RhAl (CsCl prototype), Σ3 (112)[1-10] symmetric tilt grain boundary, Si on Al site, on the most open Al site of the GB, 1 solute/0.87 nm²; r2SCAN meta-GGA (remark: not checked against measurements); energy of the segregated solute minus that of the solute on a substitutional site in bulk RhAl: -0.19 eV